- lead monotelluride (PbTe), (010) film, with a thickness of about 8 Å: rSCAN calculated band gap 1.08 eV
- HfZr3O8 (space group I-42m): HSE06@PBE calculated band gap 6.20 eV
- Rh (space group Fm-3m): PBE calculated band gap 0.00 eV; vs expt.: band gap = 0 eV (a metal, no gap)
- NiAgAl2 (space group No. 160), (11-20) face, film thickness 4.3 Å: PBE calculated band gap 0.00 eV